Computed values

According to r²SCAN ΔSCF on r²SCAN+rVV10 geometries, a C atom (bonded to 3 H and N; one of 4 alike) of intact adsorbed SiH2(NMe2)2 on Ir(111) with a quarter monolayer of O adsorbed at fcc hollows in a (2×2) pattern (adsorbed at an areal density of 0.98/nm²) (remark: its lab check passed, but had no case like this; at best metastable, as a reacted form is lower) has a C 1s BE (vs. E$_F$, one-point calibration to experiment) of 285.27 eV.

At the binary-encounter-Bethe (BEB) theory on Hartree-Fock orbitals with an ωB97M-V threshold level, gaseous NbF5(NMe3) (name: pentafluoro(trimethylamine)niobium) (remark: not checked against measurements) shows an ionization rate constant K$_{iz}$ for Maxwellian electrons at T$_e$ = 2 eV of 7.5e-17 m³/s, an ionization rate constant K$_{iz}$ for Maxwellian electrons at T$_e$ = 3 eV of 9.6e-16 m³/s, an ionization rate constant K$_{iz}$ for Maxwellian electrons at T$_e$ = 5 eV of 9.8e-15 m³/s and an ionization rate constant K$_{iz}$ for Maxwellian electrons at T$_e$ = 10 eV of 7.5e-14 m³/s.

According to HISS, F_O in amorphous In-Ga oxide (In:Ga = 1:2) (O site, pre-defect bonds to Ga of 1.87/1.88/2.04 Å, E$_F$ = E$_C$, vs. ½F$_2$ and ½O$_2$) (remark: a learned potential made the glass; not checked against measurements; one site in one model; includes a lasting rearrangement of the glass) has an energy of formation for charge state +1 of 0.14 eV.

According to r2SCAN meta-GGA, a Ga atom (with a share of the trapped electrons; neighbours O at 1.89, 1.96, 1.97 and 2.17 Å; nearest metal Ga at 2.78 Å; 1.66 Å from the defect) at an O vacancy (charge 0; the missing O was bonded to 3 Ga; nearest metals Ga at 1.4 Å, Ga at 1.7 Å, Ga at 2.5 Å, Ga at 3.3 Å and Ga at 3.4 Å) in amorphous form of Ga$_2$O$_3$ (remark: such values missed their lab check; a learned potential made the glass) has a C_Q(⁷¹Ga) of -11.0 MHz and an asymmetry parameter η of the electric field gradient tensor of 0.79.

At the rev-vdW-DF2 level, SiHI$_2$ coadsorbed with a pre-existing C$_6$H$_6$ adlayer (1.7 per nm²) on Si-terminated C54-TiSi$_2$(111) (1.82 nm² of surface per periodic cell) (remark: this method missed its lab check on clean surfaces; the clean surface's cell may differ in width) shows a ΔE$_{ads}$ relative to the clean surface (positive = weaker adsorption) of -0.27 eV.

According to ωB97M-V//ωB97X-D3(BJ), the gas-phase dissociative electron attachment e⁻ + Y(NH2)(OEt)2 → Y(NH2)(OEt) + OEt⁻ (remark: not checked against measurements) has a thermochemical threshold at 0 K of 3.28 eV.

According to RPBE//r²SCAN+rVV10, the reaction O-As(NMe2)2* + H2O → O-As(NMe2)(OH)* + HNMe2 (co-reactant's ligand exchange; following O-H* + As(NMe2)3 → O-As(NMe2)2* + HNMe2; the grafted As is bonded to one O of the surface) on α-cristobalite SiO$_2$(101) with a single-silanol density of 4.9 nm⁻² (calculated in a cell of 1.63 square nanometers) (remark: r2SCAN+rVV10 missed its lab check on barriers) has an activation energy E$_a$ measured from the adsorbed state of 1.30 eV, a saddle-point energy relative to the reactant asymptote of 0.95 eV and a reverse barrier from the adsorbed products of 0.01 eV.

At the r²SCAN ΔSCF on r²SCAN+rVV10 geometries level, a C atom (in C11H19O2Ti; bonded to 3 H and C; 2.1 Å above the adsorbate-free surface's top heavy atom; one of 2 alike) of the adsorbed product of the step O-Ti(C5Me5)(OMe)2* + H2O → O-Ti(C5Me5)(OH)(OMe)* + MeOH (earlier: Ti(C5Me5)(OMe)3 binds at O-H and loses OMe as MeOH) on hydroxylated anatase TiO$_2$(001) slab with 4.7 terminally bound OH per nm² of surface (adsorbed at an areal density of 0.78/nm²) (remark: its lab check passed, but had no case like this; the real surface's full reconstruction is left out; the product may have lower forms) shows a C 1s BE (vs. E$_{vac}$ of the adsorbate-free surface, one-point calibration to experiment) of 290.51 eV.

At the HSE06 on r²SCAN geometries level, α-Ga$_2$O$_3$ (R-3c) with a 6.25% Sn fraction on the Ga sublattice (2.6×10²¹ cm⁻³) (periodic dopants in the neutral charge state, lattice vectors of the r2SCAN-relaxed undoped host, spin-orbit effects omitted) (remark: not checked against measurements) shows a rigid-band E$_F$ − E$_{CBM}$ of the pure host at equal electron concentration of 1.841 eV and a rigid-band DOS at E$_F$ of the host at the same n-type carrier concentration of 2.9e+21 per eV per cm³.

At the PW6B95-D3(BJ)//ωB97X-D3(BJ) level, the gas-phase oxidative addition Mo(EtCp)2 + SiH4 → MoH(EtCp)2(SiH3) (remark: the same calculation in ωB97M-V missed its lab check on activation energies; part of the path wasn't followed, so the barrier may be higher) shows a ΔH‡ (298 K, triplet path, relative to separated reactants) of 29.5 kJ mol⁻¹.

At the HSE06 on r²SCAN geometries level, a Ga atom (bonded to 4 O; 2.93 Å from the defect) at interstitial H (charge +1; as a hydroxyl; nearest metals Ga at 2.5 Å, Ga at 2.6 Å, Ga at 2.7 Å, Zn at 2.9 Å and Ga at 2.9 Å) in a-GaZnO (Ga:Zn = 2:1) (remark: such values missed their lab check; a learned potential made the glass; includes a lasting rearrangement of the glass) shows a C_Q(⁷¹Ga) of 9.9 MHz.

According to r²SCAN+rVV10, an isolated N$_2$ molecule on free-standing monolayer 1H-MoS$_2$ with two missing S atoms, one from each face and as near each other as the lattice allows (physically adsorbed) (remark: the molecule can also react with the sheet) has a theoretical Γ–Γ electronic gap with 79 membrane atoms per supercell of 1.19 eV.

At the HSE06 hybrid DFT level, Pt$_{Si}$–F$_{i}$ in diamond cubic elemental silicon [Fd$\bar{3}$m] (total spin moment of 1 μB in the 0 charge state and 0 μB in the -1 charge state, with a metastable structure in the -1 charge state) (remark: such values missed their lab check) shows a PL band width W(0 K) for hole capture by the -1 state of 0.12 eV.

At the level of a collision-limit estimate on ωB97M(2)//PBE0-D3(BJ), the gas-phase reaction [In(NMe2)3]2 → 2 In(NMe2)3 (remark: not checked against measurements) shows a log10 of an upper bound on the high-pressure rate constant in s⁻¹ at 200 °C of -2.5, a log10 of an upper bound on the high-pressure rate constant in s⁻¹ at 300 °C of 1.3 and a log10 of an upper bound on the high-pressure rate constant in s⁻¹ at 400 °C of 4.0.

At the r²SCAN-D4/SMD//B3LYP-D4 level, the aqueous cleavage of the Si-O bond of Si-OH at a corner of the cube Si8O12, whose other corners bear H (a cluster model of SiO2) by HF2⁻ (3 further explicit waters, etchant at 1 mol/L, associative path) (remark: this method missed its lab check) shows a Δ‡G at 25 °C (greatest increase from the reactants or any preceding local minimum) of 51.9 kJ mol⁻¹ and a log10 of the reaction rate per bond in 1/s from the Eyring equation at 25 °C with 1 M etchant of 3.7.

According to ωB97M-V//ωB97X-D3(BJ), the gas-phase abstraction Ru(cod)(CO)3 + Cl → Ru(cyclo[CH2CH2CHCHCH2CHCHCH])(CO)3 + HCl (cod: 1,5-cyclooctadiene) has an Eckart κ(T) for the highest transition state at T = 100 °C of 1, an Eckart κ(T) for the highest transition state at T = 200 °C of 1, an Eckart κ(T) for the highest transition state at T = 300 °C of 1 and an Eckart κ(T) for the highest transition state at T = 400 °C of 1.

According to r²SCAN+rVV10//rev-vdW-DF2, the reaction Ru(tmm)(CO)3(g) + 13/3 O2(g) → Ru(s) + 4 CO2(g) + 3 CO(g) + 7/3 H2(g) + 2/3 H2O(g) (tmm: trimethylenemethane) (remark: this method missed its lab check, putting depositions too far uphill) has an E$_{elec}$(products) − E$_{elec}$(reactants) of -14.56 eV, a Gibbs reaction energy at 200 °C, all gases at 1 bar each of -17.87 eV, a Gibbs reaction energy at 300 °C, all gases at 1 bar each of -18.46 eV and a Gibbs reaction energy at 400 °C, all gases at 1 bar each of -19.06 eV.

According to HSE06 ΔSCF on r²SCAN+rVV10 geometries, a surface Zr atom (bonded to 8 O; 1.9 Å below the adsorbate-free surface's top heavy atom) beside intact adsorbed CF3COOH on ZrO$_2$($\bar{1}$11) (monoclinic, hydroxylated, bridging OH at 4.5 nm⁻²) (adsorbed at an areal density of 0.75/nm²) (remark: its lab check passed, but had no case like this; at best metastable, as a reacted form is lower; a bond of the surface opens; less sure for a transition metal in a compound) has a ΔBE(Zr 3d5/2) vs. the substrate peak of 0.20 eV.

According to RPBE at r²SCAN's lattice, Li$_{Ga}$ in wurtzite gallium mononitride [P6$_3$mc] (charge -2, C3v symmetry, local vibrational mode: the 2nd highest of 7, mostly of atoms other than the defect's Li) (remark: may lie within the host's longitudinal optical band) has a harmonic frequency of 730 cm^-1.

According to optB88-vdW//rev-vdW-DF2, MoO$_2$F$_2$ on CH$_3$-precovered Mo(110) (7.1 CH$_3$/nm²) (1.12 nm² of surface per periodic cell) (remark: the same calculation in rev-vdW-DF2 missed its lab check on clean surfaces) has an E$_{ads}$ (negative if bound) of -3.00 eV.

According to r²SCAN+rVV10, the band of the rock of CH3 bonded to Si (mixed with the bend of OH bonded to two Al; the highest in wavenumber of 3 such; 2 modes per cell) at the reacting site before the step O-SiMe3* + Al2Me6 → O-Al2Me5* + SiMe4 (earlier: SiMe3(NMe2) binds at O-H and loses NMe2 as HNMe2) on hydroxylated alpha-Al$_2$O$_3$ (0001) carrying 15.3 × 10¹⁴ bridging OH/cm² (cell covering 1.4 square nanometres) (remark: not checked against measurements) has an IR intensity per cell with the field normal to the surface of 14 km/mol.

At the PBE0-D3(BJ)//ωB97X-D3(BJ) level, the gas-phase protolysis Pt(MeCp)(CH3)3 + CH3C(O)OH → Pt(CH3C(O)O)(MeCp)(CH3)2 + CH4 (remark: the same calculation in ωB97M-V missed its lab check on transition metals' reaction enthalpies) shows a heat of reaction ΔH at 298 K of -17.9 kJ mol⁻¹.

At the HSE06 hybrid DFT level, S$_{C}$–H$_{i}$ in C (carbon) [Fd$\bar{3}$m] (total magnetic moment 1 μB for q = 0 and 0 μB for q = -1) shows a ΔQ (0/-1) of 0.78 amu^½ Å and a maximum atomic displacement between charge states 0 and -1 of 0.11 angstrom.

According to r2SCAN meta-GGA, Al$_{0.75}$Sc$_{0.25}$N in the zinc blende structure with P on 2.08% of anion sites (unstressed, disorder represented by a single Al$_{36}$Sc$_{12}$PN$_{47}$ quasirandom cell) (remark: not checked against measurements) has an a lattice parameter of 4.517 angstrom.